{"formula": "Si dangling bond back-bonded to three C atoms near the interface of SiO2 on the polar faces of 4H-SiC (model 2)", "case": "0.8 Å into the 4H-SiC from its (0001) silicon-face interface with SiO2 (interface 1)", "xc": "TASK", "remark": "one site in one model; shallow levels aren't counted", "stable charge state at the VBM of 4H-SiC [e]": 1, "thermodynamically stable charge state with the Fermi level at the 4H-SiC CBM [e]": -1}